Calculated properties

PbWSe4 in P2/m, monoclinic; r2SCAN+rVV10; calculated energy band gap: 0.00 eV
Sr2BiNbS6 in P4/mmm, tetragonal; DFT-PBE; calculated energy band gap: 0.00 eV
MoReS2Se2 in Pm, monoclinic; LDA (VWN); calculated energy band gap: 0.00 eV
orthorhombic PtSi in Pnma, -1.5% biaxial strain in the (010) plane; DFT-r2SCAN; calculated energy band gap: 0.00 eV; vs measured: unstrained PtSi (B31, Pnma): band gap = 0 eV (a metal, no gap)
InGaAl2O6 in R3, rhombohedral; PBE0@PBE; calculated energy band gap: 5.51 eV
W4SeTe7 in P3m1, trigonal; PBE0@PBE; calculated energy band gap: 1.66 eV
AlB3N4 in Imm2, orthorhombic, under 2 GPa; PBE0; calculated energy band gap: 4.39 eV
Zr2CSi in Pmmn, at 12 GPa; SCAN; calculated energy band gap: 0.00 eV
BiInSb2S6 in R3m, rhombohedral, under 2 GPa; DFT-r2SCAN; calculated energy band gap: 0.54 eV
ZnSnO2 in P4mm, tetragonal; HSE06@PBE; calculated energy band gap: 2.28 eV
Mg2In2O5 in P63/mmc, hexagonal, biaxially strained by +1% in the (11-20) plane; DFT-PBE; calculated energy band gap: 1.36 eV
K3Cl2Br in P3m1, trigonal; DFT (LDA); calculated energy band gap: 4.08 eV
CoIr3Ni2Si3 in P3m1, trigonal; DFT-PBE; calculated energy band gap: 0.00 eV
GaAlAs2 in P3m1, trigonal; GW (G₀W₀@PBE); calculated energy band gap: 1.49 eV
SrAl2ZrO6 in R32, rhombohedral, under 12 GPa; LAK; calculated energy band gap: 4.22 eV
WSiC2 in R3m, rhombohedral; WC; calculated energy band gap: 0.00 eV